First-principles data

amorphous multicomponent oxide with In, Ga and Zn cations in a mole ratio of 1:2:1, pristine structure from quench run 7 / r2SCAN ΔSCF (remark: such values missed their lab check; a learned potential made the glass) / change in the mean binding-energy difference O 1s less In 3d (relative to crystalline In2O3) 0.29 eV / change in the mean binding-energy difference O 1s less Ga 2p (relative to crystalline β-Ga2O3) -0.15 eV / change in the mean binding-energy difference O 1s less Zn 2p (relative to crystalline ZnO) -0.23 eV
amorphous multicomponent oxide with In, Ga and Zn cations in a mole ratio of 10:1:1, pristine structure from quench run 6 / r2SCAN ΔSCF (remark: such values missed their lab check; a learned potential made the glass) / change in the mean binding-energy difference O 1s less In 3d (relative to crystalline In2O3) -0.07 eV / change in the mean binding-energy difference O 1s less Ga 2p (relative to crystalline β-Ga2O3) -0.58 eV / change in the mean binding-energy difference O 1s less Zn 2p (relative to crystalline ZnO) -0.52 eV